DFT results

PET-OMat-S (machine-learned potential) run on Zr₂WIn [P4/mmm] finished: formation energy = -0.1 eV/atom
r²SCAN run on PbSbNO₂ [Ima2] (remark: doubtful) finished: formation energy = -0.6 eV/atom
r²SCAN run on Sr₂ZrSnO₆ [C2/m] finished: formation energy = -3.1 eV/atom
rMS-RPBEl run on Na₂AcLuTe₄ [P2/m] finished: formation energy = -1.4 eV/atom
LDA run on SrAl₂Te₄ [I422] finished: formation energy = -0.8 eV/atom
RPA@r2SCAN run on YInSSe [R3m] (remark: doubtful: it includes the strain energy of another functional's geometry) finished: formation energy = -1.6 eV/atom
r2SCAN+rVV10 run on Ag2CoAl3 [P4/mmm] finished: formation energy = -0.2 eV/atom
PET-MAD-S 1.6 (machine-learned potential) run on ZrTaAl₄ [F4̄3m] finished: formation energy = -0.4 eV/atom
HSE run on MgHg2Te3 [Cmc21] finished: formation energy = -0.5 eV/atom
PET-OMat-S (machine-learned potential) run on Zr₃IrRhNiAl₃ [P6̄] finished: formation energy = -0.8 eV/atom
r2SCAN+D3(BJ) run on Zr4S5Te3 [P3m1] finished: formation energy = -1.5 eV/atom
HSE run on ZrPtPd2 [P4/mmm] (remark: doubtful: it includes the strain energy of another functional's geometry) finished: formation energy = -1.1 eV/atom
WC run on K₂NaPO₄ [I4̄] (remark: doubtful: it includes the strain energy of another functional's geometry) finished: formation energy = -2.2 eV/atom
GGA-PBEsol run on FeSi-type RhSn finished: formation energy = -0.5 eV/atom
GGA-PBEsol run on Ti3Ga5 [Pmmm] finished: formation energy = -0.5 eV/atom
PET-OMat-S (machine-learned potential) run on Sr₂Sn [Fm3̄m] finished: formation energy = -0.6 eV/atom
SCAN+rVV10 run on Al5AgSe8 [F-43m] finished: formation energy = -0.9 eV/atom
RPA@r2SCAN run on OsPdP [F4̄3m] finished: formation energy = -0.1 eV/atom
HSE run on Mo₂Al₃ [P4/m] finished: formation energy = -0.2 eV/atom
GGA-PBEsol run on CaNiGeH [P4/nmm] finished: formation energy = -0.6 eV/atom
r2SCAN+rVV10+SOC run on SnReS4 [Cm] finished: formation energy = -0.3 eV/atom
SevenNet-0 (machine-learned potential) run on Pt₂AuZn [Pmm2] finished: formation energy = -0.2 eV/atom
RPA@r2SCAN run on MgLiN [P4₂/mmc] finished: formation energy = -0.6 eV/atom
WC run on CsVOBr4 [C2] finished: formation energy = -1.5 eV/atom